Computed values

Within DD-PBE0 on r2SCAN geometries, Ir_i in amorphous Zr2Al2O7 (q = +3 e, Fermi level in mid-gap, arithmetic mean over the global-minimum sites of the cells) (remark: not checked against measurements; a learned potential made the glass) is found to have a solution energy referenced to the isolated Ir atom of -3.11 eV.
Within HSE06 on r2SCAN geometries, Sb interstitial in amorphous SiBCN with an H content of 8% (q = +4 e, Fermi level in mid-gap, arithmetic mean over the global-minimum sites of the cells) (remark: not checked against measurements; the glass is a bond-switching model; the guest binds to a flaw of the glass in some cells; the glass settled further in some cells) is found to have a solution energy referenced to the isolated Sb atom of 2.84 eV.
Within r2SCAN+rVV10 on r2SCAN geometries, an extra W atom in amorphous Al3O3N (charge 0, mean over cells' lowest sites) (remark: not checked against measurements; a learned potential made the glass) is found to have a solution energy with bulk tungsten as the reference state of 5.52 eV and a solution energy referenced to the isolated W atom of -2.84 eV.
Within r²SCAN, an Os atom occupying a Ru lattice site in RuAl (ruthenium aluminide) (space group Pm-3m, No. 221) (rich limits from the elemental reference phases or the onset of spontaneous vacancy formation, neglecting secondary compound phases) (remark: not checked against measurements) is found to have an Os impurity formation energy in the Ru-rich limit, referenced to bulk Os of 0.54 eV and an Os impurity formation energy in the Al-rich limit, referenced to bulk Os of -0.88 eV.
Within PBEsol on r2SCAN geometries, the Mg interstitial defect in hydrogenated a-C with 36 at.% H (charge state 0, ground-state site in each structural model, averaged over models) (remark: not checked against measurements; the glass is a bond-switching model; the glass settled further in some cells) is found to have a solution energy with bulk magnesium as the reference state of 1.15 eV and a solution energy referenced to the isolated Mg atom of -0.56 eV.
low-density amorphous SiO2 with a single Ni interstitial (q = -1 e, Fermi level in mid-gap, arithmetic mean over the global-minimum sites of the cells) was studied in DD-PBE0 on r2SCAN geometries (remark: not checked against measurements; the glass is a bond-switching model), where its solution energy referenced to the isolated Ni atom equals 2.93 eV.
An In interstitial defect in AlN2Ti (space group I4_1/amd, No. 141) (chemically ordered alloy) was studied in optB86b-vdW on r2SCAN geometries (remark: not checked against measurements; it pushes an atom of Ti off its site), where its E_sol(In) vs. bulk In equals 12.39 eV.
Within RPBE on rescaled r2SCAN geometries, a F interstitial defect in IrSi (iridium monosilicide) (space group Pnma, No. 62) (ground-state site, F source: HF, by-product: H2) (remark: not checked against measurements) is found to have an energy of solution ΔE_sol (ZPE not included) of 3.59 eV and a solution energy with zero-point vibrational energy (ZPVE) evaluated at the r2SCAN level of 3.55 eV.
Pd at a substitutional site in Os (osmium) (space group P6_3/mmc, No. 194) was studied in optB86b-vdW on r2SCAN geometries (remark: not checked against measurements), where its E_sol(Pd) vs. bulk Pd equals 0.92 eV.
An Y atom occupying a Si lattice site in WSi2 (tungsten disilicide) (space group I4/mmm, No. 139) was studied in optB86b-vdW on r2SCAN geometries (remark: not checked against measurements; may not be converged with the cell's size), where its defect formation energy of dissolved Y, chemical potentials fixed by bulk Y and bulk Si equals 3.08 eV.
P trapped at a vacancy of Ti in TiSi (space group Pnma) (P next to 2 Si and 6 Ti, one Si atom moved from its own site to a site of Ti, including the vacancy's formation, P taken from P2 gas, removed Ti referred to the pure element) was studied in RPBE on rescaled r2SCAN geometries (remark: not checked against measurements), where its energy of solution ΔE_sol (ZPE not included) equals 2.61 eV and its solution energy with zero-point vibrational energy (ZPVE) evaluated at the r2SCAN level equals 2.65 eV.
A Mo interstitial defect in NiSi2 (nickel disilicide) (space group Fm-3m, No. 225) was studied in r²SCAN (remark: not checked against measurements), where its E_sol(Mo) vs. bulk Mo equals 0.32 eV.
Within PBEsol on r2SCAN geometries, a Bi atom occupying a Co lattice site in CoSi2 (cobalt disilicide) (space group Fm-3m, No. 225) (rich limits from the elemental reference phases or the onset of spontaneous vacancy formation, neglecting secondary compound phases) (remark: not checked against measurements) is found to have a Bi impurity formation energy in the Co-rich limit, referenced to bulk Bi of 5.24 eV and a Bi impurity formation energy in the Si-rich limit, referenced to bulk Bi of 3.51 eV.
Within r²SCAN, Be on Al's site in NbAl3 (space group I4/mmm) (the lowest of the inequivalent sites) (remark: not checked against measurements) is found to have a defect formation energy of dissolved Be, chemical potentials fixed by bulk Be and bulk Al of 0.78 eV.
La_i in amorphous MgAl2O4 (q = +1 e, Fermi level in mid-gap, arithmetic mean over the global-minimum sites of the cells) was studied in r²SCAN (remark: not checked against measurements; a learned potential made the glass; charge or spin leaves the guest in some cells), where its solution energy with bulk lanthanum as the reference state equals -0.74 eV and its solution energy referenced to the isolated La atom equals -4.67 eV.
Zr_i in amorphous Ta4N (largest interstitial voids as initial sites, relaxed, arithmetic mean over sites) was studied in r²SCAN (remark: not checked against measurements; a learned potential made the glass), where its solution energy with bulk zirconium as the reference state equals 0.31 eV.